Formula	Space group	System	Method	Remark	Result	lab value
Bi2Sb2STe5	Cm, monoclinic	Pb_{Sb} center (site 1 of 2), 1 out of 6	DFT (LDA)	-	theoretical widest gap in the density of states around EF 0.307 eV; theoretical E_LUMO − E_HOMO 0.000 eV	-
ordered In0.5Ga0.5S	P6_3mc, hexagonal	Si_{Ga} center, 12.5% Si-doped, under +1.5% (0001) epitaxial strain	DFT-HSE06	-	theoretical widest gap in the density of states around EF 1.086 eV; theoretical E_LUMO − E_HOMO 0.000 eV	-
ZnGaInO4	R3m, rhombohedral	-	HSE06@PBE	-	theoretical widest gap in the density of states around EF 3.267 eV; theoretical E_LUMO − E_HOMO 3.267 eV	ZnGaInO4 (R-3m): band gap 3.5 eV (single crystal)
double perovskite WZnBa2O6	-	V_{O}^{0} center, supercell of 40 atoms	DFT-PBEsol	-	theoretical widest gap in the density of states around EF 1.483 eV; theoretical E_LUMO − E_HOMO 1.075 eV	-
BiLiO3	R-3, rhombohedral	V_{Bi}^{0} center, supercell of 40 atoms	DFT-HSE06	doubtful	theoretical widest gap in the density of states around EF 1.234 eV	undoped BiLiO3 (Pccn): band gap 1.63 eV
TaNbO5	Pm	N substituting for O (site 3 of 5), 10% N	DFT-PBEsol	doubtful: the moment doesn't fit the electron count, so bands are partly filled on this k-mesh	theoretical widest gap in the density of states around EF 0.624 eV; theoretical E_LUMO − E_HOMO 0.000 eV	-
ZnMg5O6	P-6m2, hexagonal	V_{O}^{0} center (site 2 of 4), supercell of 36 atoms	HSE06@PBE	-	theoretical widest gap in the density of states around EF 2.478 eV; theoretical E_LUMO − E_HOMO 1.587 eV	-
ordered Ag2S0.5Se0.5	Amm2, orthorhombic	Sb_{S} center, 1 out of 4	DFT-PBE	-	theoretical widest gap in the density of states around EF 0.288 eV; theoretical E_LUMO − E_HOMO 0.000 eV	-
ZnO	F-43m, cubic	V_{O}^{0} center, supercell of 32 atoms	PW91	-	theoretical widest gap in the density of states around EF 1.860 eV; theoretical E_LUMO − E_HOMO 1.860 eV	undoped ZnO (zinc blende, F-43m): band gap 3.27 eV
SnTiTl4F12	P-3m1, trigonal	Pb_{Tl} center (site 2 of 2), 1 out of 8	DFT-HSE06	-	theoretical widest gap in the density of states around EF 2.993 eV; theoretical E_LUMO − E_HOMO 1.133 eV; net spin magnetic moment per cell 1 μB; max. atomic spin moment ms 0.154 μB	-
PdK2Cl6	Fm-3m, cubic	O_{Cl} center, 1 out of 24	AM05	-	theoretical widest gap in the density of states around EF 0.678 eV; theoretical E_LUMO − E_HOMO 0.000 eV	-
CuAu-ordered InAlAs2	P-4m2	neutral Al-on-In antisite, 32-atom cell	HSE06@PBE	-	theoretical widest gap in the density of states around EF 1.442 eV; theoretical E_LUMO − E_HOMO 1.442 eV	-
V3NaO8	P2_1/m, monoclinic	-	HSEsol	-	theoretical widest gap in the density of states around EF 2.895 eV; theoretical E_LUMO − E_HOMO 2.895 eV	-
Al3PAs2	P3m1, trigonal	S_{P} center, 1 out of 4	DFT (LDA)	-	theoretical widest gap in the density of states around EF 1.087 eV; theoretical E_LUMO − E_HOMO 0.000 eV	-
ordered Ga0.25Al0.75As	Amm2, orthorhombic	-	DFT-HSE06	-	theoretical widest gap in the density of states around EF 2.000 eV; theoretical E_LUMO − E_HOMO 2.000 eV	Ga0.25Al0.75As (alloy, F-43m): band gap 2.0 eV (300 K, indirect, Schottky barrier photoresponse)
ordered Cd0.5Zn0.5Te	R3m, rhombohedral	Ga_{Cd} center, 1 out of 7	DFT-PBE	-	theoretical widest gap in the density of states around EF 0.526 eV; theoretical E_LUMO − E_HOMO 0.000 eV	-